In2CoNiSb2 (R3m) | MACE-MPA-0 (machine-learned potential) | elastic modulus C44 40.59 GPa | Poisson's ratio (Voigt–Reuss–Hill average) 0.298 | longitudinal acoustic velocity (polycrystalline average) 3.898 km s⁻¹ | transverse sound velocity vt of the polycrystalline aggregate 2.092 km s⁻¹ | θD from elastic constants 254.8 K
KGeF3 (P21/m) | DFT-HSE06 | cell length a 4.684 angstrom | unit-cell edge length b 5.647 angstrom | cell parameter along the c axis 7.493 angstrom | density 2.848 g/cm^3 | ⟨dNN⟩ 2.021 angstrom | cell angle beta (conventional cell) 96.98 degrees
La2PtSe (R-3m), (11-20) surface, 12.4 Å film | PET-OMAD-S (machine-learned potential) | surface energy 0.8 J/m^2
Hf2Sn3S9Se (Cm), two-dimensional structure, 1-layer | HSE06+D3(BJ) | E_vac − E_VBM 6.9 eV
IrInO4(001) slab (P2/c), 7.9 Å thin film | DFT-r2SCAN | work function 5.9 eV
LaCu2GaSn(100) slab (P4/nmm), 4.4 Å thin film | HISS | DOS within ~0.2 eV of EF 0.629 states/eV per atom
MgZn5Se2Te4 (P3m1), neutral point defect Se_Te (site 4 of 4), 36-atom supercell, elemental reference states | MACE-MPA-0+D3(BJ) (machine-learned potential) | formation enthalpy -0.6 eV
Sr2PdO4 (Pbam), (010) surface, 14.6 Å film | DFT-PBEsol | calculated band gap Eg 0.6 eV
Ba3RuN3 (P63/m) | PET-OMat-S (machine-learned potential) | ΔHf -0.5 eV per atom
Sr3AlO4H (I4/mcm), neutral point defect V_Al, simulation box of 36 atoms | DFT-r2SCAN | average outward breathing displacement of the defect's nearest neighbours 0.096 angstrom | greatest distance moved by any host atom 0.107 angstrom
NaLiCO3 (sodium lithium carbonate) (P-62m), point defect Cl_O (5-fold site), substitution level 1/18 | DFT-r2SCAN | substitutional energy 3.7 eV
FrIBrCl (R3m), neutral point defect F_i, 32-atom supercell, elemental reference states | DFT-r2SCAN | formation enthalpy -0.8 eV
SrMg5P4 (P-3m1), (11-20) surface, 8.4 Å film | DFT-r2SCAN | E_vac − E_CBM 2.7 eV
U3Ga5 (Cmmm) | DFT-PBEsol | DOS within ~0.4 eV of EF 1.566 states/eV per atom | polycrystalline shear modulus in the Voigt-Reuss-Hill approximation 76.12 GPa | VRH Young's modulus 190.3 GPa | Poisson's ratio (Voigt–Reuss–Hill average) 0.250
Ni3S2 (trinickel disulphide) (R32), (0001) surface plane, 9.3 Å thin film | DFT-PBEsol | DOS within ~0.2 eV of EF 0.873 states/eV per atom
cubic rubidium hexaiodopalladate(IV), (111) surface plane, 19.1 Å thin film | HSEsol | calculated lowest direct band-gap energy E_dir 0.708 eV